crystal	symmetry	system	method	remark	result
HCOOH on amorphous InGaZnO4 with 6.9 OH/nm²	-	molecular adsorption, coverage 0.86 nm⁻²	r²SCAN+rVV10	one small patch, and a learned potential made the glass; the surface is metastable, as it has a lower form	total Bader charge summed over the adsorbate atoms, net of nuclear charge -0.07 e; E_vac(after adsorption) − E_vac(before adsorption) -0.35 eV
monoclinic HfO2	-	N atom occupying an O lattice site complexed with a vacancy on the O sublattice, charge 0, spin 1/2, on the O site with 4 Hf at a mean 2.20 Å and the O site with 3 Hf at a mean 2.08 Å, about C1 symmetry, nucleus: O with 3 Hf at 2.05 to 2.12 Å, 3.62 Å from the atom with the most spin	DD-PBE0 on HSE06 geometries	-	isotropic ¹⁷O hyperfine constant A_iso -11.0 MHz; ¹⁷O anisotropic HFCC A_aniso (A∥ = A_iso + 2A_aniso) -3.05 MHz; nuclear quadrupole coupling constant of ¹⁷O 0.78 MHz; ∫(ρ↑ − ρ↓) dV over the atom's Voronoi cell 0.044 electrons
freestanding Al2O3 thin film with (100) surfaces and 6 cation layers derived from the bulk θ structure (C2/m)	-	1 H2O adsorbed per side per 33 Å², (2×1) surface unit cell, indices of the 11.8 × 2.9 × 5.6 Å bulk cell	PBEsol on r²SCAN+rVV10 geometries	not checked against measurements	ΔE vs. bulk α phase (R-3c) + free H2O at 0 K 160.9 meV per cation; energy of the crystal that it was cut from relative to the bulk α (corundum, R-3c) phase 94.7 meV per cation
RhO(hfac)(ads) on Rh(111)	-	hfac: hexafluoroacetylacetonate	optB88-vdW//rev-vdW-DF2	the same calculation in rev-vdW-DF2 missed its lab check	ΔE_form, energy zero set by solid Rh and H2O, CH4, HF and H2 gases 9.28 eV
appearance of Cl⁺ from gaseous CF2ClI under electron impact (co-products: CF2I + 2 e⁻)	-	-	r²SCAN-D4//ωB97X-D3(BJ)	-	0 K thermochemical threshold energy 16.26 eV
short-circuited Rh(111)/HfO2(111)/Rh(111) capacitor with the film in the ferroelectric Pca2_1 phase	-	single-domain film of 6 cation layers, sharp interfaces, fcc Rh electrodes strained to the film lattice, P relative to cubic fluorite	RPBE on r²SCAN+rVV10 geometries	not checked against measurements	electric field across the film thickness (negative when opposing the polarisation) 0.6 MV/cm
AlHI* dissociation to AlI* + H* on the IrAl(110) surface exposing both Al and Ir	-	-	rev-vdW-DF2	this method missed its lab check; a bond is so stretched that an adsorbate may be little more than its pieces	transition-state energy relative to the adsorbed reactant 0.12 eV
NiAl	Pm-3m	free-standing 0.61 nm thick (110) film, 3 atomic layers, with 8.6 F atoms/nm² adsorbed in an ordered layer on the top face	PBEsol on rescaled r²SCAN geometries	not checked against measurements	energy of adsorption per fluorine atom from 1/2 F2, negative when bound, neglecting zero-point vibrations -3.76 eV
gadolinium-doped ZrO2, monoclinic P21/c polymorph, 6.25% cation-site substitution, 1.56% of O sites vacant as compensation	-	film constrained in plane to the (001) net of the polar phase, biaxially strained by +3%, own lowest-energy orientation, alloy modeled by one Zr30Gd2O63 SQS	HSE06 on r²SCAN+rVV10 geometries	not checked against measurements; 4f levels left out	calculated band gap Eg (counting any defect levels) 5.19 eV
gaseous RuHF3	-	name: trifluorohydridoruthenium	PBE0-D3(BJ)//ωB97X-D3(BJ)	a ground state's spin is unsure	Eel(S = 1) − Eel(S = 0) -0.02 eV
α-GeTe	R3m	Pd atom occupying a Ge lattice site	r²SCAN+rVV10	this charge state isn't settled	Pd–Te nearest-neighbour bond length for charge 0 2.79 Å; off-centre displacement of the Pd atom at charge 0 0.13 Å; Pd–Te nearest-neighbour bond length for charge -1 2.76 Å; off-centre displacement of the Pd atom at charge -1 0.12 Å; Pd–Te nearest-neighbour bond length for charge -2 2.79 Å; off-centre displacement of the Pd atom at charge -2 0.11 Å
baddeleyite (ZrO2)	-	O interstitial complexed with an O interstitial, charge -2, atom: O with 3 Zr at 2.08 to 2.28 Å and 4 O at 2.40 to 2.62 Å, 2.4 Å from the defect	r²SCAN ΔSCF	such values missed their lab check	O 1s core-level shift relative to the same site in the perfect crystal -0.92 eV; O 1s core-level binding energy shift relative to the average over O sites in the perfect crystal -1.15 eV; initial-state O 1s binding-energy shift with respect to the corresponding site in the pristine crystal -0.77 eV; final-state term of the O 1s CLS (referenced to the equivalent site in the defect-free bulk) -0.15 eV